compound; space group; case; functional; remark; surface energy [J m⁻²]
CoSn₄(010) surface; Ccce; slab thickness = 5.7 Å; DFT (r2SCAN); doubtful: this method may have relaxed the cell to another structure than the given one; 0.56
CaZrO3; R-3; (0001) surface, 10.1 Å film; DFT (r2SCAN); -; 0.99
Cd₅S₂Se₂Te(010) surface; Cm; slab thickness = 6.4 Å; HISS; doubtful: it includes the strain energy of another functional's geometry; 0.38
strontium orthostannate(110) surface; Cmce; slab thickness = 5.2 Å; r2SCAN+D3(BJ); -; 1.38
ScCuSnS3; Cmc21; (110) surface, 3.6 Å film; DFT (PBEsol); -; 0.53
PtNi2Si4; R-3m; (11-20) surface, 3.7 Å film; hybrid DFT (HSE06); doubtful: it includes the strain energy of another functional's geometry; 1.54
Ni₇GaAs₂(100) surface; I4/mmm; slab thickness = 7.2 Å; r2SCAN+rVV10; doubtful: the cells may differ in a second way, such as a distortion that only some of them made, so their differences needn't come from the stated change; 1.84
NaMoF6; Fm-3m; (001) surface, 8.4 Å film; r2SCAN+rVV10; doubtful: it includes the strain energy of another functional's geometry; 0.05
MgTi₂Ga₂(100) surface; P4/mbm; slab thickness = 3.5 Å; DFT (PBEsol); -; 1.80
Cu₅Zn₂Al(100) surface; I4/mmm; slab thickness = 7.4 Å; DFT (PBEsol); -; 1.67
CoSn8; P-62m; (10-10) surface, 6.9 Å film; r2SCAN+rVV10; doubtful: it includes the strain energy of another functional's geometry; 0.43
CdZnSSe; Pm; (010) surface, 6.0 Å film; Stillinger-Weber (force field); -; 0.91
ScZrPSe(11-20) surface; R3m; slab thickness = 5.5 Å; DFT (r2SCAN); -; 1.34
WTiO₄(001) surface; P2₁; slab thickness = 5.1 Å; hybrid DFT (HSE06); doubtful: it includes the strain energy of another functional's geometry; 1.19
MoCr(311) surface; Fd-3m; slab thickness = 5.4 Å; WC; doubtful: it includes the strain energy of another functional's geometry; 3.67
Ta₃W₂Mo(100) surface; P2/m; slab thickness = 11.2 Å; vdW-DF3-opt2; doubtful: it includes the strain energy of another functional's geometry; 3.52